First-principles data

Formula & Case & Functional & Remark & Enthalpy minus the summed enthalpies of the isolated reactants, all at 298 K [kJ/mol] \\
\hline
the product complex of the gas-phase ligand exchange Hf(N(CH3)2)4 + AlI3 → Hf(N(CH3)2)3I + Al(N(CH3)2)I2 & singlet & ωB97M-V//ωB97X-D3(BJ) & not checked against measurements & -272.8 \\
pre-reactive complex of MoO$_2$Cl$_2$ and HCOOH in their gas-phase addition to form MoO(HCOO)(OH)Cl$_2$ & S = 0 & PW6B95-D3(BJ)//ωB97X-D3(BJ) & not checked against measurements & -44.1 \\